First-principles data

We ran DFT (r2SCAN) on cobalt [Fm-3m] (uniaxially strained by -1% along [001]) and found that its net spin moment is 1.87 μ_B/atom. In experiments on unstrained Co (fcc, Fm-3m), the saturation moment per atom is 1.7 μB (bulk phase value). When Ba3IrO6 [C2/m] (+2.4% (010) biaxial strain, out-of-plane dimension fixed) is calculated with vdW-DF-cx, the calculated band gap E_g is 0.00 eV. We ran PET-OMat-S (machine-learned potential) on Rh2MnIn [P4/mmm] and found that its arithmetic mean of the Voigt and Reuss shear moduli is 68.08 GPa, its Hill-averaged Young's modulus is 177.8 GPa, its C11 is 210.6 GPa, its C12 is 131.7 GPa, its C13 is 117.1 GPa and its C33 is 220.5 GPa. We ran DFT (r2SCAN) on barium nickelate [P63mc] (remark: doubtful) and found that its reciprocal of the direction-averaged inverse hole effective mass is 2.061 m₀. When SrAg2F8 [I422] is calculated with LC-ωPBE, the calculated band gap E_g is 9.42 eV. When CdGa2PbAs4 [I-42m] is calculated with hybrid DFT (HSE06), the average volume per atom is 26.1 Å^3/atom. We ran DFT (r2SCAN) on cubic titanium hydride and found that its softest optical mode frequency at q = 0 (negative if unstable) is 1113 1/cm. We ran mBEEF on Sn3Ge7Si6 [R3m] (remark: doubtful: it includes the strain energy of another functional's geometry) and found that its heat of formation is 0.10 eV/atom. When CdZnTe2 [P-4m2] (+1% uniaxial strain along [110]) is calculated with DFT (r2SCAN), the reciprocal of the direction-averaged inverse hole effective mass is 0.232 m₀, the median photon energy of the optical transitions is 4.642 eV, the strain energy is 0.282 meV per atom and the uniaxial stress (tension positive) is 0.308 GPa. We ran DFT (PBEsol) on NiCo3Ge3Si [R3] and found that its heat of formation is -0.37 eV/atom. We ran MACE-MPA-0 (machine-learned potential) on Mo2NiAs [P21/m] (remark: without LO-TO splitting) and found that its ω_max(Γ) is 223 1/cm. We ran PET-OMat-S (machine-learned potential) on TiCo2Si6 [P-3m1] (remark: without LO-TO splitting) and found that its ω_max(Γ) is 396 1/cm.